Computed values

F6LiRuSr (P312) / r²SCAN / m*_DOS (electrons): 17 mₑ / CB effective density of states at 300 K: 1.8e+21 cm⁻³ / separation between the lowest conduction band and the next one of the same spin: 1.81 eV / separation between E_c↑ and E_c↓: 1.56 eV / hole DOS mass m_dh: 28 mₑ / effective valence band density of states (300 K): 3.6e+21 cm⁻³
C9H6FNO2 (P21/c) / r2SCAN+rVV10 / m*_DOS (electrons): 10 mₑ / CB effective density of states at 300 K: 8.1e+20 cm⁻³ / ΔE to next CB: 0.00 eV / m_h: 2.6 mₑ / hole DOS mass m_dh: 7.2 mₑ / effective valence band density of states (300 K): 4.8e+20 cm⁻³
Cs4ErY3Se8 (R-3m) / r2SCAN+rVV10 / m*_DOS (electrons): 1.1 mₑ / CB effective density of states at 300 K: 2.9e+19 cm⁻³ / ΔE to next CB: 0.00 eV / m_h: 0.75 mₑ / hole DOS mass m_dh: 1.5 mₑ / effective valence band density of states (300 K): 4.8e+19 cm⁻³
NiO8P2SrZn (P-1) / r2SCAN+U / m*_DOS (electrons): 22 mₑ / CB effective density of states at 300 K: 2.6e+21 cm⁻³ / separation between the lowest conduction band and the next one of the same spin: 0.07 eV / m_h: 13 mₑ / hole DOS mass m_dh: 11 mₑ / effective valence band density of states (300 K): 8.8e+20 cm⁻³
O5SZr (C2/c) / r²SCAN / m*_DOS (electrons): 7.4 mₑ / CB effective density of states at 300 K: 5e+20 cm⁻³ / ΔE to next CB: 0.00 eV / m_h: 5.4 mₑ / hole DOS mass m_dh: 9.4 mₑ / effective valence band density of states (300 K): 7.2e+20 cm⁻³
C3CdN3RbS3 (P21/c) / r²SCAN / m*_DOS (electrons): 2.7 mₑ / CB effective density of states at 300 K: 1.1e+20 cm⁻³ / ΔE to next CB: 0.00 eV / m_h: 5.9 mₑ / hole DOS mass m_dh: 6.8 mₑ / effective valence band density of states (300 K): 4.4e+20 cm⁻³
Br7Cs2RbSn2 (I4/mmm) / r2SCAN+rVV10 / m*_DOS (electrons): 0.80 mₑ / CB effective density of states at 300 K: 1.8e+19 cm⁻³ / ΔE to next CB: 0.00 eV / m_h: 0.16 mₑ / hole DOS mass m_dh: 0.44 mₑ / effective valence band density of states (300 K): 7.4e+18 cm⁻³
BiInTe3 (P21/m) / r2SCAN+rVV10 / m*_DOS (electrons): 0.51 mₑ / CB effective density of states at 300 K: 9e+18 cm⁻³ / ΔE to next CB: 0.45 eV / m_h: 0.78 mₑ / hole DOS mass m_dh: 2.0 mₑ / effective valence band density of states (300 K): 6.9e+19 cm⁻³
Am2B3Na3O9 (Amm2) / r²SCAN / m*_DOS (electrons): 15 mₑ / CB effective density of states at 300 K: 1.4e+21 cm⁻³ / separation between the lowest conduction band and the next one of the same spin: 2.25 eV / m_h: 7.8 mₑ / hole DOS mass m_dh: 8.7 mₑ / effective valence band density of states (300 K): 6.5e+20 cm⁻³
RbK2Sn2Br7 (Imm2) / r2SCAN+rVV10 / m*_DOS (electrons): 1.3 mₑ / CB effective density of states at 300 K: 3.9e+19 cm⁻³ / ΔE to next CB: 0.29 eV / m_h: 0.53 mₑ / hole DOS mass m_dh: 1.4 mₑ / effective valence band density of states (300 K): 4.3e+19 cm⁻³
Cl2HRb (R-3m) / r2SCAN+rVV10 / m*_DOS (electrons): 0.53 mₑ / CB effective density of states at 300 K: 9.6e+18 cm⁻³ / ΔE to next CB: 1.60 eV / m_h: 3.0 mₑ / hole DOS mass m_dh: 13 mₑ / effective valence band density of states (300 K): 1.2e+21 cm⁻³
Cs2Te5 (Cmcm) / r2SCAN+rVV10 / m*_DOS (electrons): 0.99 mₑ / CB effective density of states at 300 K: 2.5e+19 cm⁻³ / ΔE to next CB: 0.32 eV / m_h: 0.47 mₑ / hole DOS mass m_dh: 0.55 mₑ / effective valence band density of states (300 K): 1e+19 cm⁻³
AgBaBr4Cs (P21/m) / r2SCAN+rVV10 / m*_DOS (electrons): 0.40 mₑ / CB effective density of states at 300 K: 6.4e+18 cm⁻³ / ΔE to next CB: 1.19 eV / m_h: 1.6 mₑ / hole DOS mass m_dh: 3.6 mₑ / effective valence band density of states (300 K): 1.7e+20 cm⁻³
AlInMgS4 (Imma) / r²SCAN / m*_DOS (electrons): 0.33 mₑ / CB effective density of states at 300 K: 4.8e+18 cm⁻³ / ΔE to next CB: 0.21 eV / m_h: 0.97 mₑ / hole DOS mass m_dh: 1.2 mₑ / effective valence band density of states (300 K): 3.4e+19 cm⁻³
Ce2HfN6Np (P21/c) / r²SCAN / m*_DOS (electrons): 20 mₑ / CB effective density of states at 300 K: 2.2e+21 cm⁻³ / separation between the lowest conduction band and the next one of the same spin: 0.00 eV / hole DOS mass m_dh: 25 mₑ / effective valence band density of states (300 K): 3.1e+21 cm⁻³ / spacing between the uppermost valence band and the next one of like spin: 0.00 eV
GaVO4 (C2/m) / r²SCAN / m*_DOS (electrons): 11 mₑ / CB effective density of states at 300 K: 9.7e+20 cm⁻³ / ΔE to next CB: 0.08 eV / m_h: 2.7 mₑ / hole DOS mass m_dh: 5.6 mₑ / effective valence band density of states (300 K): 3.4e+20 cm⁻³
LiAmW2O8 (P2/c) / r²SCAN / m*_DOS (electrons): 2.7 mₑ / CB effective density of states at 300 K: 1.1e+20 cm⁻³ / separation between the lowest conduction band and the next one of the same spin: 0.14 eV / separation between E_c↑ and E_c↓: 1.41 eV / m_h: 15 mₑ / hole DOS mass m_dh: 7.1 mₑ
H3K3Pd (P42/mnm) / r²SCAN / m*_DOS (electrons): 0.88 mₑ / CB effective density of states at 300 K: 2.1e+19 cm⁻³ / ΔE to next CB: 0.11 eV / hole DOS mass m_dh: 18 mₑ / effective valence band density of states (300 K): 1.9e+21 cm⁻³ / ΔE(VB1–VB2): 0.00 eV
C30H39N3O7 (P1) / r2SCAN+rVV10 / m*_DOS (electrons): 9.0 mₑ / CB effective density of states at 300 K: 6.8e+20 cm⁻³ / ΔE to next CB: 0.07 eV / m_h: 43 mₑ / hole DOS mass m_dh: 11 mₑ / effective valence band density of states (300 K): 9.2e+20 cm⁻³
NiP2TeO8 (P21/m) / r2SCAN+U / m*_DOS (electrons): 22 mₑ / CB effective density of states at 300 K: 2.6e+21 cm⁻³ / separation between the lowest conduction band and the next one of the same spin: 0.00 eV / m_h: 6.8 mₑ / hole DOS mass m_dh: 9.7 mₑ / effective valence band density of states (300 K): 7.6e+20 cm⁻³
RbSi3As3 (Pbam) / r2SCAN+rVV10 / m*_DOS (electrons): 1.3 mₑ / CB effective density of states at 300 K: 3.7e+19 cm⁻³ / ΔE to next CB: 0.00 eV / m_h: 3.2 mₑ / hole DOS mass m_dh: 6.5 mₑ / effective valence band density of states (300 K): 4.1e+20 cm⁻³
C8H24Cl6N2Re (Fm-3m) / r2SCAN+rVV10 / m*_DOS (electrons): 14 mₑ / CB effective density of states at 300 K: 1.3e+21 cm⁻³ / separation between the lowest conduction band and the next one of the same spin: 0.00 eV / separation between E_c↑ and E_c↓: 1.24 eV / hole DOS mass m_dh: 22 mₑ / effective valence band density of states (300 K): 2.6e+21 cm⁻³
Be2F8K3Tl (P-3m1) / r²SCAN / m*_DOS (electrons): 3.9 mₑ / CB effective density of states at 300 K: 1.9e+20 cm⁻³ / ΔE to next CB: 0.82 eV / m_h: 16 mₑ / hole DOS mass m_dh: 16 mₑ / effective valence band density of states (300 K): 1.6e+21 cm⁻³
C20H17F5N2O2 (P1) / r2SCAN+rVV10 / m*_DOS (electrons): 1.5 mₑ / CB effective density of states at 300 K: 4.6e+19 cm⁻³ / ΔE to next CB: 0.16 eV / m_h: 8.5 mₑ / hole DOS mass m_dh: 12 mₑ / effective valence band density of states (300 K): 1e+21 cm⁻³